Calculated properties

formula; symmetry; method; result
CdIn; P-6m2; PBEsol+SOC; "electronic density of states near the Fermi level (within about 0.2 eV) 0.458 states/eV per atom; average Fermi velocity 12.51 10⁵ m/s"
SrPbHf₂O₆; Pmm2; PBE; calculated bandgap 3.33 eV